Computed values

crystal	symmetry	system	method	maximum eigenvalue of the atom's 3×3 on-site Hessian block (all other atoms frozen) [eV/Å²]	second-largest eigenvalue of the single-atom Hessian (all other atoms frozen) [eV/Å²]	on-site force constant along the softest direction (all other atoms fixed) [eV/Å²]
diamond cubic elemental silicon	Fd-3m	substitutional N impurity complexed with a substitutional B impurity (NSi–BSi), charge -1, C3v symmetry, atom: the defect's B, with 3 Si as neighbours	r²SCAN	17.0	16.6	3.93